DFT results

r²SCAN gives TiRuRhPt (space group Pmmm) an imaginary dielectric function ε$_{2}$ (interband only) at 3 eV of 28 and an imaginary dielectric function ε$_{2}$ (interband only) at 5 eV of 6.9.
r²SCAN gives Y$_{3}$Pd$_{3}$InAl$_{2}$ (space group Amm2) an imaginary dielectric function ε$_{2}$ (interband only) at 3 eV of 12 and an imaginary dielectric function ε$_{2}$ (interband only) at 5 eV of 7.5.
r²SCAN gives Zr$_{2}$Rh$_{5}$In (space group Pbam) an imaginary dielectric function ε$_{2}$ (interband only) at 0.5 eV of 56, an imaginary dielectric function ε$_{2}$ (interband only) at 0.75 eV of 34, an imaginary dielectric function ε$_{2}$ (interband only) at 1 eV of 25, an imaginary dielectric function ε$_{2}$ (interband only) at 1.25 eV of 18, an imaginary dielectric function ε$_{2}$ (interband only) at 1.5 eV of 21 and an imaginary dielectric function ε$_{2}$ (interband only) at 2 eV of 29.
r²SCAN predicts that Sr3AuAl3Ge2 (space group P-62m) has an imaginary dielectric function ε$_{2}$ (interband only) at 0.5 eV of 6.5, an imaginary dielectric function ε$_{2}$ (interband only) at 0.75 eV of 12, an imaginary dielectric function ε$_{2}$ (interband only) at 1 eV of 19, an imaginary dielectric function ε$_{2}$ (interband only) at 1.25 eV of 34, an imaginary dielectric function ε$_{2}$ (interband only) at 1.5 eV of 36 and an imaginary dielectric function ε$_{2}$ (interband only) at 2 eV of 28.
r²SCAN gives CeMn2Si2 (space group I4/mmm) an imaginary dielectric function ε$_{2}$ (interband only) at 0.5 eV of 19, an imaginary dielectric function ε$_{2}$ (interband only) at 0.75 eV of 25, an imaginary dielectric function ε$_{2}$ (interband only) at 1 eV of 20, an imaginary dielectric function ε$_{2}$ (interband only) at 1.25 eV of 20, an imaginary dielectric function ε$_{2}$ (interband only) at 1.5 eV of 18 and an imaginary dielectric function ε$_{2}$ (interband only) at 2 eV of 21.
r²SCAN gives Ti$_{2}$Ni$_{2}$Pt (space group P4/mbm) an imaginary dielectric function ε$_{2}$ (interband only) at 3 eV of 26 and an imaginary dielectric function ε$_{2}$ (interband only) at 5 eV of 8.4.
r²SCAN predicts that Y2Fe3Ir (space group P63/mmc) has an imaginary dielectric function ε$_{2}$ (interband only) at 0.5 eV of 60, an imaginary dielectric function ε$_{2}$ (interband only) at 0.75 eV of 64, an imaginary dielectric function ε$_{2}$ (interband only) at 1 eV of 45, an imaginary dielectric function ε$_{2}$ (interband only) at 1.25 eV of 37, an imaginary dielectric function ε$_{2}$ (interband only) at 1.5 eV of 29 and an imaginary dielectric function ε$_{2}$ (interband only) at 2 eV of 18.
r²SCAN predicts that Ca$_{2}$Au$_{3}$In$_{6}$ (space group P$\bar{6}$2m) has an imaginary dielectric function ε$_{2}$ (interband only) at 3 eV of 14 and an imaginary dielectric function ε$_{2}$ (interband only) at 5 eV of 3.8.